{"formula": "Rh3In2Al", "sg": "P2/m", "case": "(001) surface", "xc": "r²SCAN", "remark": "on (001), nearest to Rh", "energy barrier for dissociating gaseous H₂ on the surface (r²SCAN) [eV]": 0.14}
{"formula": "Ca3Hf5Zr2N10", "sg": "C2/m", "xc": "r²SCAN", "density [g/cm^3]": 8.96, "formation energy ΔEcp relative to the most competing phases [meV/atom]": 21, "cohesive energy [eV/atom]": 6.72, "Fermi-level density of states [per eV per atom]": 0.19}
{"formula": "GdCu8Mg3InSi3Te4Se12", "sg": "Pm", "xc": "r²SCAN", "remark": "the magnetic order is undecided", "net magnetization [μB per atom]": 0.22}
{"formula": "CaGe(BO₃)₂", "sg": "R3̄", "case": "Be_B", "xc": "r2SCAN, against HSE06's band edges", "EA − EV [eV]": 2.03, "deepest defect transition level, from the nearer of the VBM and CBM [eV]": 2.03}
{"formula": "hafnium(IV) sulfide", "sg": "Ibam", "xc": "r2SCAN+rVV10", "average volume per atom [A^3/atom]": 28.1}
{"formula": "Li₂₉MgZnO(CN₂)₁₅(NH₂)", "sg": "Cm", "xc": "derived from HSE06, and from the study of self-trapping (r2SCAN+rVV10, with the carrier's self-interaction removed), with any spin-orbit correction", "calculated conduction band minimum relative to the small hole polaron level, with any spin-orbit correction to Eg [eV]": 2.44}
{"formula": "Cs₂NaGdH₆", "sg": "Fm3̄m", "xc": "r²SCAN", "average volume per atom [A^3/atom]": 20.1}
{"formula": "Ge₅As₄", "sg": "P2₁/m", "xc": "HSE", "calculated minimum direct energy gap [eV]": 1.94, "calculated Eg (with SOC) [eV]": 1.85}
{"formula": "Mo₄Al₃B₄", "sg": "Immm", "case": "(001) surface plane", "xc": "r²SCAN", "surface formation energy [J m⁻²]": 1.14}
{"formula": "SrAs₂O₆", "sg": "P6₃/mcm", "xc": "HSE", "formation energy [eV/atom]": -1.82}
{"formula": "LuFe2O5", "sg": "P21/c", "xc": "r2SCAN+U", "bulk modulus [GPa]": 169}
{"formula": "Ag₁₅Cd₄O₂₀", "sg": "R3", "case": "(101̄1) surface plane", "xc": "r²SCAN", "surface formation energy [J m⁻²]": 0.83}
{"formula": "Rb₂MgS₂", "sg": "Ibam", "xc": "HSE", "calculated minimum direct energy gap [eV]": 4.06}
{"formula": "Se3O4", "sg": "P3121", "xc": "G₀W₀@r2SCAN", "calculated difference between the direct and fundamental G0W0 band gaps without excitonic effects [eV]": 0.10}
{"formula": "Mg₆PdTe₃₅O₇₈", "sg": "P1", "xc": "r²SCAN", "average volume per atom [A^3/atom]": 14.3}
{"formula": "HgBe₇Te₈", "sg": "P1", "xc": "r²SCAN", "formation energy [eV/atom]": -0.41}